## partially F-terminated AlN(0001) (three F to every four top Al atoms), surface Al atom (bonded to 3 N; 1.9 Å below the adsorbate-free surface's top heavy atom) beside intact adsorbed ZnEt2, coverage 1.00 per nm²
PBEsol ΔSCF on r²SCAN+rVV10 geometries results
remark: its lab check passed, but had no case like this; the slab has an unscreened polarization field; the slab's own field lowers the top's lines by roughly 0.55 eV against the substrate's; its calibration, in a metal, may not carry over; at best metastable, as a reacted form is lower; a bond of the surface opens
core-level Al 2p3/2 binding energy (from the vacuum level of the adsorbate-free surface, calibrated to one measured line): 80.53 eV

## OH-terminated amorphous Al2O3 (7.2 OH nm⁻²), surface Al atom (bonded to 4 O; 3.0 Å below the adsorbate-free surface's top heavy atom) beside the adsorbed product of the step O-H* + InMe3 → O-InMe2* + CH4, coverage 0.90 per nm²
HSE06 ΔSCF on r²SCAN+rVV10 geometries results
remark: its lab check passed, but had no case like this; one small patch, and a learned potential made the glass; the surface is metastable, as it has a lower form; its calibration, in a metal, may not carry over; the product may have lower forms
core-level Al 2p3/2 binding energy (from the vacuum level of the adsorbate-free surface, calibrated to one measured line): 79.62 eV

## TiN(111), with a full layer of NH in the places of the next N, Al atom (bonded to 2 C and Cl, and to N of the surface) of intact adsorbed AlMe2Cl, coverage 1.08 per nm²
RPBE ΔSCF on r²SCAN+rVV10 geometries results
remark: its lab check passed, but had no case like this; an idealized termination; its calibration, in a metal, may not carry over; a bond of the surface opens
core-level Al 2p3/2 binding energy (from the Fermi level, calibrated to one measured line): 72.99 eV

## clean Al(111) surface, surface Al atom (bonded to 4 Al, and to Cl and W of the adsorbate; 1.2 Å above the adsorbate-free surface's top heavy atom) beside the adsorbed product of the step WCl4* → WCl3* + Cl* (earlier: WCl5 dissociates at its bond to Cl), coverage 0.91 per nm²
RPBE ΔSCF on r²SCAN+rVV10 geometries results
remark: its lab check passed, but had no case like this; the product may have lower forms
core-level Al 2p3/2 binding energy (from the Fermi level, calibrated to one measured line): 72.73 eV
core-level Al 2p3/2 binding-energy shift (relative to the substrate's own line): 0.08 eV

## p(2×2) asymmetric-dimer reconstruction of clean Ge(100), Al atom (bonded to O and 2 C, and to Ge of the surface) of intact adsorbed AlMe2(OiPr), coverage 0.78 per nm²
r²SCAN ΔSCF on r²SCAN+rVV10 geometries results
remark: its lab check passed, but had no case like this; its calibration, in a metal, may not carry over
core-level Al 2p3/2 binding energy (from the vacuum level of the adsorbate-free surface, calibrated to one measured line): 77.61 eV

## bare W(110), Al atom (bonded to 3 C, and to 3 W of the surface) of intact adsorbed AlMe3, coverage 0.88 per nm²
PBEsol ΔSCF on r²SCAN+rVV10 geometries results
remark: its lab check passed, but had no case like this; its calibration, in a metal, may not carry over; at best metastable, as a reacted form is lower
core-level Al 2p3/2 binding energy (from the Fermi level, calibrated to one measured line): 72.17 eV

## hydroxylated m-ZrO2(-111) slab with 4.5 bridge-bonded OH per nm² of surface, Al atom (bonded to 3 Cl, and to 2 O of the surface) of intact adsorbed AlCl3, coverage 0.75 per nm²
PBEsol ΔSCF on r²SCAN+rVV10 geometries results
remark: its lab check passed, but had no case like this; its calibration, in a metal, may not carry over; a bond of the surface opens
core-level Al 2p3/2 binding energy (from the vacuum level of the adsorbate-free surface, calibrated to one measured line): 79.03 eV

## pristine RuAl(110), surface Al atom (bonded to 6 Ru and 4 Al, and to Mg of the adsorbate; 0.1 Å below the adsorbate-free surface's top heavy atom; one of 2 alike) beside intact adsorbed MgCp2, coverage 1.00 per nm²
RPBE ΔSCF on r²SCAN+rVV10 geometries results
remark: its lab check passed, but had no case like this; partly dissociated, with a bond stretched by over 18%; its calibration, in a metal, may not carry over; at best metastable, as a reacted form is lower
core-level Al 2p3/2 binding energy (from the Fermi level, calibrated to one measured line): 71.95 eV

## clean monoclinic HfO2(-111) slab, Al atom (bonded to 3 C, and to O of the surface) of intact adsorbed AlMe3, coverage 0.76 per nm²
PBEsol ΔSCF on r²SCAN+rVV10 geometries results
remark: its lab check passed, but had no case like this; its calibration, in a metal, may not carry over
core-level Al 2p3/2 binding energy (from the vacuum level of the adsorbate-free surface, calibrated to one measured line): 77.43 eV